crystal; symmetry; functional; remark; result
Zn2BeO3; Cmc21; r²SCAN; -; mean electron mass 0.33 m_e
moëloite (Pb6Sb6S17); -; r²SCAN; without LO-TO splitting; top optical phonon 454 cm-1
monoclinic Na5AgSb2S6; Pm, no. 6; a calculation of effective masses (r2SCAN on HSE06's structure, without spin-orbit coupling); -; "mean hole mass 1.21 mₑ; hole mass in the lightest direction 0.53 mₑ; hole mass in the heaviest direction 21.9 mₑ; density-of-states mass of the holes 1.73 mₑ; holes' distance to the next band at their edge 0.53 eV; holes' least distance to the next band, among the states near their edge 0.36 eV"
HoPd2In Heusler compound; -; r²SCAN; -; "mean linear thermal expansion at 300 K in the full quasi-harmonic approximation by r2SCAN 18.4 10⁻⁶/K; share of the positive part of the expansion at 300 K that modes with a negative Grüneisen parameter cancel, by r2SCAN 0.0 %"